Calculated properties

When the reaction IrF6* + Si* → IrF5* + SiF* on Si-terminated IrSi(011) (axes b < a < c) precovered with 7.6 Si per nm² (1.57 nm² cell) is calculated with rev-vdW-DF2 (remark: this method missed its lab check on clean surfaces' barriers; the surface itself rearranges; an adsorbed state may be short-lived; it may split as it lands; only an estimate, as no saddle converged; the top lies below the separated reactants or products), the transition-state energy relative to the separately adsorbed reactants is -0.22 eV. When the (N_Si + S_Si) complex in Si (charge 0, spin 1/2, about C3v symmetry, nucleus: Si with 4 Si at 2.35 to 2.38 Å, 3.8 Å from the atom with the most spin, mean of 6 alike) is calculated with r²SCAN on HSE06 geometries (remark: the cell is far too small for this state; sensitive to the k-mesh; the isotropic part lacks core polarization), the ²⁹Si Fermi contact term is -14.6 MHz and the silicon-29 dipolar hyperfine coupling constant (A∥ − A_iso)/2 is -0.72 MHz.